Simulation summary

formula, case, functional, remark, result
sinoite (disilicon dinitride oxide), Mo at an interstitial site, HSE06, a lower state may be missing; a further charge may be stable; this method missed its lab check, highest stable charge 3 e
an isolated pair of neutral Li and Nb atoms, "lowest electronic state found, head-on collision, by centre-of-mass energy", scalar-relativistic r²SCAN, not checked against measurements, distance of closest approach (at 1000 eV) 0.3138 Å; distance of closest approach (at 3000 eV) 0.1803 Å
β-Si₃N₄(0001) with 6.0 NH₂/nm² and 6.0 NH/nm², "band of the symmetric N-H stretch of weakly hydrogen-bonded NH2 bonded to Si (one mode per cell) at the reacting site after the step N-H* + SiMe3Cl → N-SiMe2Cl* + CH4, 1.5 nm² per periodic cell", HSE06-D3(BJ), such values missed their lab check in r2SCAN+rVV10; the product may have lower forms, harmonic wavenumber 3534 cm-1
Ru(0001) with one fcc-bound H atom per top-layer Ru atom, "O atom (in C3H2CoNO4; bonded to N, and to 2 Ru of the surface) of reacted Co(CO)3(NO) (turned into C3HCoNO4 (with H from the slab, on H and Ru)), coverage = 0.99/nm2", PBEsol ΔSCF on r²SCAN+rVV10 geometries, "its lab check passed, but had no case like this; other products may be lower", "core-level O 1s binding energy (from the Fermi level, calibrated to one measured line) 531.40 eV"
gas-phase dissociation AlEt2Cl⁺ → AlEt2 + Cl⁺, -, ωB97M-V//ωB97X-D3(BJ), not checked against measurements, dissociation energy at 0 K 9.57 eV
atomic Cl adsorbate on the Si-terminated HfSi(210) slab (bulk lattice parameters b < c < a), -, rev-vdW-DF2, this method missed its lab check on binding energies, harmonic free energy of adsorption at 10 Pa (200 °C) -3.07 eV; harmonic free energy of adsorption at 10 Pa (300 °C) -2.87 eV; harmonic free energy of adsorption at 10 Pa (400 °C) -2.67 eV
2H-aluminum nitride, "pair made of C substituting for N and a N monovacancy, charge -1, spin 1/2, about Cs symmetry, nucleus: N with 4 Al at 1.86 to 1.91 Å, 1.9 Å from the atom with the most spin, mean of 2 alike", PBEsol on HSE06 geometries, -, isotropic ¹⁴N hyperfine coupling a 13.7 MHz; axial ¹⁴N hyperfine coupling b (A∥ = a + 2b) 1.35 MHz; net spin on the atom (in its Voronoi cell) 0.034 electrons
an O vacancy holding one H in amorphous In-Ga-Zn oxide (In:Ga:Zn = 2:1:2), "charge +1, with H bonded to Ga at 1.61 Å, Zn at 1.86 Å, and 2.78 Å from the nearest O", r²SCAN, a learned potential made the glass; this method's wavenumbers just missed their lab check, highest harmonic wavenumber of H 1739 cm-1; Bader charge of H -0.43 e
Cl-precovered Ir(111) (6.8 Cl per nm²) with adsorbed HCl, slab cell with a surface area of 1.03 nm², RPBE//rev-vdW-DF2, the same calculation in rev-vdW-DF2 missed its lab check on clean surfaces; an adsorbed state may be short-lived; it binds differently on the clean surface, change in adsorption energy from the clean surface (positive if weaker) -0.18 eV
vacant Ga site holding 2 added H near the interface between amorphous Al₂O₃ and the amorphous InGa₃Zn₂O₈ beneath it, 2.2 Å from interface 1 on the amorphous InGa₃Zn₂O₈ side, HSE06, one site in one model; includes a wider rearrangement of the stack; not checked against measurements, passivation reaction energy (negative if exothermic) exchanging atoms with H2 molecules (Fermi level at mid-gap of amorphous InGa3Zn2O8) -4.14 eV
V_O + H near the interface of a-Al₂O₃ on a-SiO₂, 0.6 Å from interface 1 on the amorphous Al₂O₃ side, r²SCAN, one site in one model; a metastable level in HSE06; includes a wider rearrangement of the stack; the same calculation in HSE06 missed its lab check, transition level above valence band of amorphous Al2O3 (0/-1) 2.96 eV
(101)-oriented α-cristobalite SiO₂ with surface concentrations of 2.4 × 10¹⁴ OSi(CH3)3/cm² and 2.4 × 10¹⁴ OH/cm², "F atom (bonded to Si of the surface; accepting an H bond from O) of reacted SiF4 (split into CH3F3Si (with CH3 from the slab, with no bond to the surface) and F (on Si)), coverage = 0.61/nm2", r²SCAN+rVV10, one of several forms of this termination; other products may be lower, bond length F-Si (to the surface) 1.62 Å; hydrogen-bond length from H to its acceptor (accepted from O) 1.84 Å; height above the adsorbate-free surface's top heavy atom -1.6 Å